| Compound | Functional | Remark | Result |
|---|---|---|---|
| amorphous Si47C28N13H12 at 2.690 g/cm³ | r2SCAN | a learned potential made the glass | static dielectric constant 10.5 |
| amorphous Hf80Ta15Zr5 oxide | r2SCAN+rVV10 | a learned potential made the glass | density 9.182 g/cm³; Young's modulus 141 GPa; mean coordination of the cations 6.45; mean bond length 2.091 Å; formation energy -3.62 eV/atom |